Simulation summary

Crystal  Symmetry  Method  Result
rhombohedral Li<sub>2</sub>Tl<sub>2</sub>NiF<sub>6</sub>  R-3m  r2SCAN+U shifted to the HSE06 gap  ordinary refractive index at 589 nm 1.75; c-axis refractive index at 589 nm 1.78
monoclinic CsP<sub>2</sub>AtO<sub>8</sub>  C2/m  r2SCAN shifted to the HSE06 gap+SOC  refractive index for 589 nm light polarised at an angle of 33° to the a-axis 1.90; refractive index n along [010] at λ = 589 nm 2.01; RI at 589 nm (27° from the c axis) 2.05
Na2BaCeBr8  P2/m  r2SCAN+rVV10 shifted to the HSE06 gap  refractive index for 589 nm light polarised at an angle of 18° to the a-axis 1.86; refractive index n along [010] at λ = 589 nm 1.97; RI at 589 nm (18° from the c axis) 2.02
Sm4O4Se3  Amm2  r2SCAN shifted to the HSE06 gap  index of refraction for a-polarized light (589 nm) 4.56; refractive index n along [010] at λ = 589 nm 2.41; c-axis refractive index at 589 nm 2.29
orthorhombic Li<sub>2</sub>SiTe<sub>3</sub>  Cmc2<sub>1</sub>  r2SCAN+rVV10 shifted to the HSE06 gap  index of refraction for a-polarized light (589 nm) 2.78; refractive index n along [010] at λ = 589 nm 2.65; c-axis refractive index at 589 nm 2.94
ZnFeF4  Cmmm  r2SCAN+U shifted to the HSE06 gap  index of refraction for a-polarized light (589 nm) 1.55; refractive index n along [010] at λ = 589 nm 1.54; c-axis refractive index at 589 nm 1.56
triclinic PaPu<sub>2</sub>O<sub>8</sub>  P1  r2SCAN shifted to the HSE06 gap  n (λ = 589 nm, E at 37° to b) 2.23; RI at 589 nm (38° from the c axis) 2.27; refractive index for 589 nm light polarised at an angle of 16° to the a-axis 2.29
Cs3RhCl6  C2/m  r2SCAN+rVV10 shifted to the HSE06 gap  refractive index for 589 nm light polarised at an angle of 5° to the a-axis 1.79; refractive index n along [010] at λ = 589 nm 1.79; index of refraction at 589 nm almost perpendicular to the ab-plane 1.81
orthorhombic LaCuMg<sub>2</sub>S<sub>4</sub>  Cmcm  r2SCAN shifted to the HSE06 gap  index of refraction for a-polarized light (589 nm) 2.73; refractive index n along [010] at λ = 589 nm 2.71; c-axis refractive index at 589 nm 2.56
monoclinic K<sub>3</sub>PaV<sub>2</sub>Se<sub>6</sub>  C2/m  r2SCAN+rVV10 shifted to the HSE06 gap  RI (λ = 589 nm, ⊥ ab plane) 2.36; refractive index n along [010] at λ = 589 nm 2.83; index of refraction for a-polarized light (589 nm) 2.88
TiF3  Cmmm  r2SCAN+U shifted to the HSE06 gap  index of refraction for a-polarized light (589 nm) 1.53; refractive index n along [010] at λ = 589 nm 1.53; c-axis refractive index at 589 nm 1.50
monoclinic GaTaO<sub>4</sub>  C2/m  r2SCAN shifted to the HSE06 gap  refractive index for 589 nm light polarised at an angle of 9° to the a-axis 1.94; refractive index n along [010] at λ = 589 nm 1.97; index of refraction at 589 nm almost perpendicular to the ab-plane 2.01
LaGaSe2  Pm  r2SCAN+rVV10 shifted to the HSE06 gap  RI at 589 nm (4° from the c axis) 4.01; RI at 589 nm (almost normal to the bc plane) 4.18; refractive index n along [010] at λ = 589 nm 4.75
rhombohedral perovskite CsGeI<sub>3</sub>  -  r2SCAN+rVV10 shifted to the HSE06 gap  ordinary refractive index at 589 nm 3.21; c-axis refractive index at 589 nm 3.13
trigonal K<sub>3</sub>Na(SO<sub>3</sub>)<sub>2</sub>  P-3m1  r2SCAN shifted to the HSE06 gap  ordinary refractive index at 589 nm 1.63; c-axis refractive index at 589 nm 1.56
PaBr4  I41/amd  r2SCAN+rVV10 shifted to the HSE06 gap  ordinary refractive index at 589 nm 2.07; c-axis refractive index at 589 nm 2.01
triclinic Sr<sub>6</sub>Fe<sub>5</sub>O<sub>15</sub>  P1  r2SCAN+U shifted to the HSE06 gap  refractive index for 589 nm light polarised at an angle of 40° to the a-axis 2.14; RI at 589 nm (32° from the c axis) 2.22; n (λ = 589 nm, E at 46° to b) 2.60
FrSr2IO6  R3  r2SCAN shifted to the HSE06 gap  ordinary refractive index at 589 nm 1.80; c-axis refractive index at 589 nm 1.79
monoclinic Cu<sub>2</sub>In<sub>2</sub>TeS<sub>3</sub>  C2  r2SCAN shifted to the HSE06 gap  refractive index for 589 nm light polarised at an angle of 21° to the a-axis 3.09; refractive index n along [010] at λ = 589 nm 3.15; RI at 589 nm (47° from the c axis) 3.18
triclinic RbKSnSe<sub>2</sub>S  P-1  r2SCAN+rVV10 shifted to the HSE06 gap  refractive index for 589 nm light polarised at an angle of 11° to the a-axis 2.05; RI at 589 nm (31° from the c axis) 2.20; n (λ = 589 nm, E at 33° to b) 2.27
SrCu2GeSe4  Ama2  r2SCAN shifted to the HSE06 gap  index of refraction for a-polarized light (589 nm) 3.25; refractive index n along [010] at λ = 589 nm 3.03; c-axis refractive index at 589 nm 3.43
rhombohedral CePaO<sub>4</sub>  R-3m  r2SCAN shifted to the HSE06 gap  ordinary refractive index at 589 nm 2.91; c-axis refractive index at 589 nm 3.00
rhombohedral SrCa<sub>2</sub>WO<sub>6</sub>  R3  r2SCAN shifted to the HSE06 gap  ordinary refractive index at 589 nm 2.00; c-axis refractive index at 589 nm 1.98
Cs2LaBiSe4  P2/m  r2SCAN shifted to the HSE06 gap+SOC  index of refraction at 589 nm almost perpendicular to the ab-plane 2.87; refractive index for 589 nm light polarised at an angle of 8° to the a-axis 3.23; refractive index n along [010] at λ = 589 nm 3.43
rhombohedral InSnBr<sub>3</sub>  R-3  r2SCAN+rVV10 shifted to the HSE06 gap  ordinary refractive index at 589 nm 2.43; c-axis refractive index at 589 nm 2.53
monoclinic Zn<sub>4</sub>B<sub>2</sub>O<sub>7</sub>  C2  r2SCAN shifted to the HSE06 gap  refractive index n along [010] at λ = 589 nm 1.67; refractive index for 589 nm light polarised at an angle of 15° to the a-axis 1.68; RI at 589 nm (42° from the c axis) 1.71
trigonal Y<sub>3</sub>Ga<sub>5</sub>TiO<sub>14</sub>  P321  r2SCAN shifted to the HSE06 gap  ordinary refractive index at 589 nm 1.92; c-axis refractive index at 589 nm 1.99
triclinic C<sub>12</sub>H<sub>12</sub>ClNO<sub>2</sub>S<sub>3</sub>  P-1  r2SCAN+rVV10 shifted to the HSE06 gap  refractive index for 589 nm light polarised at an angle of 42° to the a-axis 1.59; refractive index for 589 nm light polarised at an angle of 49° to the a-axis 2.02; RI at 589 nm (43° from the c axis) 2.67
monoclinic C<sub>3</sub>H<sub>4</sub>N<sub>6</sub>O  P2<sub>1</sub>/c  r2SCAN+rVV10 shifted to the HSE06 gap  refractive index for 589 nm light polarised at an angle of 30° to the a-axis 1.66; refractive index n along [010] at λ = 589 nm 1.72; RI at 589 nm (38° from the c axis) 1.98
K2AgCdCl5  Cmc21  r2SCAN+rVV10 shifted to the HSE06 gap  index of refraction for a-polarized light (589 nm) 1.78; refractive index n along [010] at λ = 589 nm 1.80; c-axis refractive index at 589 nm 1.78
hexagonal CsRbY<sub>2</sub>Se<sub>4</sub>  P-6m2  r2SCAN+rVV10 shifted to the HSE06 gap  ordinary refractive index at 589 nm 2.42; c-axis refractive index at 589 nm 2.32
orthorhombic BaTmAuTe<sub>3</sub>  Cmcm  r2SCAN+rVV10 shifted to the HSE06 gap  index of refraction for a-polarized light (589 nm) 3.38; refractive index n along [010] at λ = 589 nm 3.40; c-axis refractive index at 589 nm 3.53